First-principles data

Q: What does r2SCAN give for a neutral N vacancy in SrMg3SiN4 [I41/a]?
A: The change in total supercell magnetisation on introducing a vacancy is 1 Bohr magnetons.

Task: estimate the r2SCAN result for a neutral vacancy on the O sublattice (V_O) in hexagonal perovskite Ba5Nb4O15.
Answer: change in total supercell magnetisation on introducing a vacancy 0.01 Bohr magnetons

Task: estimate the r²SCAN+rVV10 result for a neutral vacancy on the Cu sublattice (V_Cu) in LiCuTe [#129].
Answer: change in total supercell magnetisation on introducing a vacancy 0.00 Bohr magnetons

Q: What does r²SCAN+rVV10 give for a neutral La vacancy in LaSe2 [P21/c]?
A: The change in total supercell magnetisation on introducing a vacancy is 0.00 Bohr magnetons.